{"compound": "tetragonal KCd₄Bi₃", "space_group": "P4/mmm", "method": "DFT (PBEsol)", "calculated band gap [eV]": 0.00}
{"compound": "CaPb2Br6", "space_group": "R-3m", "method": "r2SCAN0", "calculated band gap [eV]": 4.46}